Computed values

Calculations on Mg2AuAl (space group Fmmm) with LDA (remark: doubtful: it includes the strain energy of another functional's geometry) yield an enthalpy of mixing ΔH_mix from the I4/mmm end members Mg3Al and Au3Al of -242.5 meV atom⁻¹.

Calculations on MgAu2Al (space group I4/mmm) with optPBE-vdW (remark: doubtful: the cell and its end members may not have kept one structure) yield an enthalpy of mixing ΔH_mix from the I4/mmm end members Mg3Al and Au3Al of -364.0 meV atom⁻¹.